Si (silicon), pair made of Au at a substitutional site and O at an interstitial site, charge state +1, Cs symmetry | RPBE at r2SCAN's lattice | ⟨d(O–Si)⟩ (defect O, 2 neighbors, 64-site cell, 1 k-point) 1.648 Å
beta-silicon nitride (space group P6$_{3}$/m, No. 176), pair made of an O-on-N substitution and a vacant Si site, charge state -3, Cs symmetry | PBEsol at r2SCAN's lattice (remark: further local modes may be missing) | ⟨d(O–Si)⟩ over 2 Si neighbors of the defect O 1.631 Å
4H-silicon carbide, pair made of an O-on-C substitution and an O-on-C substitution, 4H structure, charge state 0, defect point group C1 | PBEsol at r2SCAN's lattice | mean bond length d_O–Si over 2 bonds of the defect O that forms the shortest single O–Si contact 1.708 Å | mean bond length d_O–Si over 2 bonds of the defect O whose shortest bond to Si is the longer of the two 1.808 Å